Within DFT (PBE), a (110)-oriented W6Mo surface [C2/m, #12] (thickness t = 13.0 Å) is found to have a DOS near EF (about ±0.2 eV) of 0.667 states/eV per atom.

Within WC, a (001)-oriented NiSi surface [Pmmn, #59] (thickness t = 9.4 Å) is found to have a DOS near EF (about ±0.2 eV) of 0.301 states/eV per atom.

Within DFT (PBE), a (110) film of YNbPd (about 9 Å thick) is found to have a DOS near EF (about ±0.2 eV) of 1.071 states/eV per atom.

a (100)-oriented ordered W0.5Mo0.5 surface [Cmmm, #65] (thickness t = 11.1 Å) was studied in DFT (PBE), where its DOS near EF (about ±0.2 eV) equals 0.915 states/eV per atom.

Within DFT (PBEsol), a (110)-oriented D03 Fe3Ga surface (thickness t = 8.0 Å) is found to have a DOS near EF (about ±0.2 eV) of 0.936 states/eV per atom, a spin polarization ratio near the Fermi energy of -42.12 % and a maximum local spin moment of 2.480 Bohr magnetons.

Within DFT-LDA, ordered NiGe0.5Si0.5 [P21/m, #11] (remark: doubtful) is found to have a DOS near EF (about ±0.2 eV) of 0.287 states/eV per atom.

L11 PtCu [R-3m, #166] was studied in DFT (PBE), where its DOS near EF (about ±0.2 eV) equals 0.439 states/eV per atom and its mean Fermi speed equals 7.314 10⁵ m/s.

A (100) slab of Z phase (NbCrN) (thickness t = 4.5 Å) was studied in vdW-DF-cx (remark: doubtful), where its DOS near EF (about ±0.2 eV) equals 0.808 states/eV per atom.

Within vdW-DF2, a (101)-oriented CuO surface [P42/mmc, #131] (thickness t = 7.6 Å) is found to have a DOS near EF (about ±0.2 eV) of 0.680 states/eV per atom.

Ru3Co4 [C2/m, #12] was studied in DFT (PBE), where its DOS near EF (about ±0.2 eV) equals 1.352 states/eV per atom.

Within DFT (PBEsol), the (010) surface of Fe3Ni2 [Fmmm] (7.5 Å film) is found to have a DOS near EF (about ±0.2 eV) of 1.026 states/eV per atom, a spin polarization ratio near the Fermi energy of -51.62 % and a maximum local spin moment of 2.792 Bohr magnetons.

Within BLYP, a (100)-oriented TiNbO4 surface [I-4m2, #119] (thickness t = 7.8 Å) is found to have a DOS near EF (about ±0.2 eV) of 0.179 states/eV per atom.

A freestanding sheet of As [Cmce, #64] (3-layer) was studied in DFT-LDA, where its DOS near EF (about ±0.2 eV) equals 0.070 states/eV per atom.

a (10-10)-oriented Mg2Y Laves phase surface (thickness t = 5.2 Å) was studied in DFT (r2SCAN), where its DOS near EF (about ±0.2 eV) equals 1.188 states/eV per atom.

a (010)-oriented WSiC2 surface [Pmn21, #31] (thickness t = 13.3 Å) was studied in DFT (r2SCAN), where its DOS near EF (about ±0.2 eV) equals 0.729 states/eV per atom.

BVCGe [R3m, #160] was studied in DFT-LDA, where its DOS near EF (about ±0.2 eV) equals 0.592 states/eV per atom and its mean Fermi speed equals 2.458 10⁵ m/s.